First-principles data

crystal  space group  method  result
Al<sub>2</sub>MoZn  I-4m2, no. 119  LAK  ΔH<sub>f</sub> -0.31 eV per atom
BrCl<sub>5</sub>GeKTl  Imm2, no. 44  rSCAN  calculated minimum direct band gap 1.884 eV
Ta6RuCo  Pm-3  DFT (r2SCAN)  total EPC strength λ 0.373; 300 K electron mean free path 5.440 nm
Ba<sub>2</sub>H<sub>2</sub>Se  I4/mmm, no. 139  DFT (PBEsol)  atomic volume 23.2 A^3/atom